TiNbAs in #129 was studied in GGA-PBEsol, where its incompressibility equals 163 GPa.
Within SevenNet-0 (machine-learned potential), Sn$_{2}$GeSiO$_{8}$ in #82 is found to have an incompressibility of 180 GPa.
Within PET-OMat-S (machine-learned potential), Co2Al3 in I4/mmm is found to have an incompressibility of 145 GPa.
Within GGA-PBEsol, MnCu2Ga in Fm-3m (started as I4/mmm) is found to have an incompressibility of 141 GPa.
Co$_{2}$Pd$_{4}$Ni$_{3}$ in #12 was studied in PET-OMat-S (machine-learned potential), where its incompressibility equals 174 GPa.
Ti$_{5}$SSe$_{9}$ in #156 (on the lattice of Hf5SSe9) was studied in r²SCAN+D3(BJ), where its incompressibility equals 15 GPa.
Hf$_{4}$Ru$_{5}$Zn in #123 was studied in r²SCAN, where its incompressibility equals 207 GPa.
NaAg$_{2}$YCl$_{6}$ in #146 was studied in GGA-PBEsol, where its incompressibility equals 34 GPa.